DFT results

According to r2SCAN+rVV10, wz-AlN ((0001) film, biaxial in-plane strain of 0%) (remark: not checked against measurements) has a κ⊥ (static, perpendicular to c, fixed strain) of 7.74 and a static dielectric constant parallel to c at constant strain, ε∥^S of 9.15. At the r2SCAN+rVV10 level, Zn and Hf co-doped wurtzite AlN (16.7% and 16.7% of cation sites, respectively) ((0001) epitaxial film, +1% biaxial strain, alloy modeled by one Al32Zn8Hf8N48 SQS) (remark: not checked against measurements) shows a κ⊥ (static, perpendicular to c, fixed strain) of 9.64 and a static dielectric constant parallel to c at constant strain, ε∥^S of 13.45. According to PBEsol, Mg and Zr co-doped wurtzite GaN (12.5% and 12.5% of cation sites, respectively) (0 GPa, Ga36Mg6Zr6N48 quasirandom supercell, single configuration) (remark: not checked against measurements) has a κ⊥ (static, perpendicular to c, fixed strain) of 11.04 and a static dielectric constant parallel to c at constant strain, ε∥^S of 14.06. At the PBEsol level, Ca and Zr co-doped wurtzite AlN (16.7% and 16.7% of cation sites, respectively) ((0001) epitaxial film, -2% biaxial strain, alloy modeled by one Al32Ca8Zr8N48 SQS) (remark: not checked against measurements) shows a κ⊥ (static, perpendicular to c, fixed strain) of 10.81 and a static dielectric constant parallel to c at constant strain, ε∥^S of 13.08. According to r2SCAN, GaN (wurtzite), Sc content 50% of cation sites (0 GPa, Ga24Sc24N48 quasirandom supercell, single configuration) (remark: not checked against measurements) has a κ⊥ (static, perpendicular to c, fixed strain) of 11.15 and a static dielectric constant parallel to c at constant strain, ε∥^S of 15.33. According to LDA, Zn and Zr co-doped wurtzite Al0.75Sc0.25N (4.17% and 4.17% of cation sites, respectively) (0 GPa, Al32Sc12Zr2Zn2N48 quasirandom supercell, single configuration) has a κ⊥ (static, perpendicular to c, fixed strain) of 9.92 and a static dielectric constant parallel to c at constant strain, ε∥^S of 13.73. According to HSE06, AlN (wurtzite), B content 6.25% of cation sites (0 GPa, Al45B3N48 quasirandom supercell, single configuration) has a κ⊥ (static, perpendicular to c, fixed strain) of 8.00 and a static dielectric constant parallel to c at constant strain, ε∥^S of 9.38. At the HSE06 level, wurtzite AlN with Sr on 12.5% of the cation sites and Sn on 12.5% of the cation sites (stress-free, one quasi-random Al36Sr6Sn6N48 cell) shows a κ⊥ (static, perpendicular to c, fixed strain) of 9.41 and a static dielectric constant parallel to c at constant strain, ε∥^S of 10.55. At the LDA level, Mg and Zr co-doped wurtzite AlN (8.33% and 8.33% of cation sites, respectively) ((0001) epitaxial film, +2% biaxial strain, alloy modeled by one Al40Mg4Zr4N48 SQS) (remark: not checked against measurements) shows a κ⊥ (static, perpendicular to c, fixed strain) of 9.26 and a static dielectric constant parallel to c at constant strain, ε∥^S of 12.63. According to LDA, wurtzite AlN with B on 16.7% of the cation sites ((0001) film at -2% biaxial strain, one quasi-random Al40B8N48 cell) (remark: not checked against measurements) has a κ⊥ (static, perpendicular to c, fixed strain) of 8.27 and a static dielectric constant parallel to c at constant strain, ε∥^S of 10.13. According to r2SCAN, Mg and Ge co-doped wurtzite GaN (25% and 25% of cation sites, respectively) (0 GPa, Ga24Mg12Ge12N48 quasirandom supercell, single configuration) (remark: not checked against measurements) has a κ⊥ (static, perpendicular to c, fixed strain) of 9.66 and a static dielectric constant parallel to c at constant strain, ε∥^S of 10.59. At the PBEsol level, O-doped wurtzite Al0.75Sc0.25N with O on 6.25% of anion sites and charge-compensating vacancies on 2.08% of cation sites ((0001) epitaxial film, -2% biaxial strain, alloy modeled by one Al35Sc12N45O3 SQS) (remark: not checked against measurements) shows a κ⊥ (static, perpendicular to c, fixed strain) of 9.18 and a static dielectric constant parallel to c at constant strain, ε∥^S of 11.52.